Simulation summary

formula & space group & system & method & remark & result \\
\hline
molybdenum (Mo) & Im-3m & cleavage along a (100) plane doped with Nb at Mo sites, 2.52 Nb per nm² or 1 per 4 primitive cells of the plane, neutral cell, cut between atomic planes 1.58 Å apart & RPBE on rescaled r2SCAN geometries & the same calculation in r2SCAN missed its lab check; may be of another magnetic state & change in relaxed work of separation per Nb atom (bulk-to-surface segregation energy, negative if embrittling) -0.07 eV; relative shift of the relaxed separation work from the pure-crystal value -0.5 % \\
molybdenum disilicide (MoSi2) & I4/mmm & cleavage along a (001) plane doped with Nb at Mo sites, C11b structure, 2.44 Nb per nm² or 1 per 4 primitive cells of the plane, neutral cell, cut between atomic planes 1.33 Å apart, with Si outermost on both sides & PBEsol on rescaled r2SCAN geometries & not checked against measurements & change in relaxed work of separation per Nb atom (bulk-to-surface segregation energy, negative if embrittling) -0.37 eV; relative shift of the relaxed separation work from the pure-crystal value -2.7 %; Griffith work of fracture after relaxation (both fracture surfaces together) 5.13 J/m^2 \\